Calculations on CaMgCoH6 [F-43m] with r2SCAN, for the best-conducting or the mean polarisation (remark: above a zero of ε1 at 0.37 eV that is too damped to count) yield a lowest plasmon energy for the electric field along the most conductive direction or averaged over directions of 1.91 eV.
With r2SCAN+rVV10, from the optical spectrum, we obtain for Er3AsSeS [Imm2] a free-carrier plasma frequency ω_p of 5.45 eV.